First-principles data

Calculations on tetragonal ThY [P4/mmm] with r²SCAN yield a K$_{0}$ of 46 GPa.